Simulation summary

Crystal & Symmetry & Case & Method & Remark & ΔH$_{f}$ [eV per atom] \\
\hline
TaWSiGe & Pmm2 & 1 + 1 superlattice & PW91 & - & -0.01 \\
MoNbSe$_{4}$ & P-6m2 & - & PBE+D2 & doubtful: it includes the strain energy of another functional's geometry & -0.73 \\
InLi$_{2}$Sb & P4/mmm & - & PBEsol & - & -0.36 \\
Ta$_{3}$AsP$_{2}$ & Imm2 & - & SevenNet-0 (machine-learned potential) & - & -0.75 \\
RuMo$_{2}$TiCN & Imm2 & 1/1 superlattice & LAK & doubtful: it includes the strain energy of another functional's geometry & -0.29 \\
InScN$_{2}$ & P3m1 & 4/4 superlattice & PET-OMAD-S (machine-learned potential) & - & -0.92 \\
Pb$_{2}$CSi & P-4m2 & - & r2SCAN & - & 1.03 \\
CoNiSSe & P-6m2 & 4 + 4 superlattice & PBE & - & -0.21 \\
LaBiTe2F2 & P3m1 & 2 + 2 superlattice & PET-MAD-S 1.6 (machine-learned potential) & - & -2.03 \\
Ti$_{2}$Nb$_{2}$Si$_{3}$Pd & Pmmm & - & optB86b-vdW & doubtful: it includes the strain energy of another functional's geometry & -0.48 \\
SnZrBa$_{2}$O$_{6}$ & P4/mmm & - & LDA & doubtful: it includes the strain energy of another functional's geometry & -3.12 \\
TaVCN & P3m1 & - & PBEsol & - & -0.76 \\